Computed values

According to PBE0-D3(BJ), gaseous Ag(C5Me5) has a shortest Ag–C bond distance between the central atom and a ligand of 2.176 Å, a d_max(Ag-C), center to ligand of 3.453 Å, a partial charge on the central Ag from IAO population analysis of 0.38 e and an atoms-in-molecules (AIM) charge of the central Ag atom of 0.28 e.